Computed values

| Compound | Method | Remark | Result |
|---|---|---|---|
| Pnnm RuSb2(010) on P21/c Ba2TiO4(001) | r2SCAN+rVV10 with HSE06 band edges | - | valence band offset ΔE$_v$ (positive if lower in Ba$_2$TiO$_4$) 2.04 eV; conduction band offset ΔE$_c$ (positive if lower in Ba$_2$TiO$_4$) -3.20 eV |
| In$_{0.1875}$Al$_{0.0625}$Ga$_{0.75}$As$_{0.4375}$P$_{0.5625}$/Ge heterojunction grown on Ge(110) | HSE06 with spin–orbit coupling | - | valence band offset ΔE$_v$ (positive if lower in Ge) -0.844 eV; calculated E$_g$(In$_{0.1875}$Al$_{0.0625}$Ga$_{0.75}$As$_{0.4375}$P$_{0.5625}$) 1.716 eV; calculated E$_g$(Ge) 0.716 eV |
| CrO$_2$(100) on top of triclinic HfZrO$_4$(110) [baddeleyite (110)] | r2SCAN+rVV10 with HSE06 band edges | this method failed a lab check: a barrier's change between two metals on one substrate | electron Schottky barrier 3.92 eV; hole Schottky barrier 1.45 eV |
| TbAs(100) on top of ZnGa$_2$O$_4$(100) | r2SCAN+rVV10 with HSE06 band edges | this method failed a lab check: a barrier's change between two metals on one substrate; 4f levels left out | electron Schottky barrier 0.79 eV; hole Schottky barrier 3.63 eV |
| LaRh$_2$(111) on top of MgB$_9$N(0001) | r2SCAN+rVV10 with HSE06 band edges | this method failed a lab check: a barrier's change between two metals on one substrate | electron Schottky barrier 1.27 eV; hole Schottky barrier 1.08 eV |
| AlGaAs$_2$(110)/TaB interface | DFT-r2SCAN | - | interfacial energy 1.95 J/m^2 |
| TaN(10$\bar{1}$1) (P$\bar{6}$2m) on top of BaSe$_3$(001) | r2SCAN+rVV10 with HSE06 band edges | this method failed a lab check: a barrier's change between two metals on one substrate | electron Schottky barrier 0.75 eV; hole Schottky barrier 1.11 eV |
| Si(001)/Y$_5$Sn$_3$ interface | r2SCAN with HSE06 band edges | this method failed its lab check | electron Schottky barrier 0.20 eV; hole Schottky barrier 0.92 eV |